Calculated properties

bare Mo(110) vs. a-TiO2 (4.1 OH/nm²), initial uptake of tricarbonyl(cycloheptatriene)molybdenum with no inhibitor, under 10 Pa of precursor by transition-state theory on r2SCAN+rVV10 (no better than guessing on published processes) (remark: this method missed its lab check on sticking probabilities; first steps on ideal surfaces, not a film's selectivity; one patch of a glass that a learned potential made; the limits are for a further step that takes 1 s or no time; this approach missed its lab check on selectivity; uptake on Mo(110) may be too high) -> lower bound on the base-10 logarithm of the uptake rate on Mo(110) relative to TiO2 at 150 °C 2.1, lower bound on the base-10 logarithm of the uptake rate on Mo(110) relative to TiO2 at 250 °C 3.0, lower bound on the base-10 logarithm of the uptake rate on Mo(110) relative to TiO2 at 350 °C 3.5, upper bound of log_10(r_Mo(110)/r_TiO2), r = uptake rate, at 150 °C 8.9, upper bound of log_10(r_Mo(110)/r_TiO2), r = uptake rate, at 250 °C 10.9, upper bound of log_10(r_Mo(110)/r_TiO2), r = uptake rate, at 350 °C 10.4